Calculated properties

r²SCAN predicts that BeB12H12 (R-3) has a G of 9 GPa and an E-modulus of 22 GPa.
HSE gives Li2Ag8Be5Ge4SiS20 (C2, monoclinic) a calculated band gap E_g of 3.01 eV.
r²SCAN gives Al8Ge (I4/mmm) a crystallographic density D_x of 3.30 g/cm³, an energy relative to competing phases of 68 meV/atom, an atomization energy per atom of 3.56 eV per atom and a density of states at the Fermi level of 0.37 per eV per atom.
HSE gives Ba3Cu2ScInO5Te2 (I4mm, tetragonal) a formation energy of -2.09 eV per atom.
r²SCAN predicts that Cu7Si6O18 (R3, rhombohedral) has a bulk modulus B of 83 GPa.
r²SCAN predicts that Pd3Te2 (Cmcm, orthorhombic) has a G of 28 GPa and an E-modulus of 77 GPa.
a hydrogen-like model (on r²SCAN's band mass) gives a H interstitial in Sr6CaAl4O12Te (P4/mmm, tetragonal) (remark: a hydrogen-like estimate) an energy of the defect's acceptor level (E_VBM = 0) of 0.04 eV and an ionisation energy of the defect's deepest level with respect to the closer band edge of 0.04 eV.
r²SCAN gives the (001) facet of K15Ga7Al8O28(NH2)F3 (P1, triclinic) a surface formation energy of 0.66 J m⁻².
r²SCAN gives Y5Co4Al3 (Pm, monoclinic) a site magnetic moment (max.) of 1.43 Bohr magnetons, a saturation magnetic polarisation J_s of 0.00 T and a Fermi-level spin polarization magnitude of 5 %.
HSE predicts that Cd2GeSiP4 (I-4, tetragonal) has a formation energy of -0.22 eV per atom.
r²SCAN predicts that ThSiS4 (I41/acd) has a bulk modulus B of 48 GPa.
r²SCAN predicts that GeSiO4 (C2, monoclinic) has a G of 30 GPa and an E-modulus of 67 GPa.
r²SCAN+rVV10 gives K2PbTi2O6 (I4/mmm, tetragonal) a net spin moment of 0.00 μB/atom.
RPBE predicts that the (11-21) surface of SmIrIn (P-62m) has an E_ads(O) from RPBE of -1.19 eV.
r²SCAN+rVV10 gives SnS (R3m) a net spin moment of 0.00 μB/atom.
r²SCAN predicts that K2NaSrCaY3Mn4O16 (P-1, triclinic) has a site magnetic moment (max.) of 2.39 Bohr magnetons, a saturation magnetic polarisation J_s of 0.00 T and an energy by which FM order is favored over the best competing order of -21 meV per magnetic atom.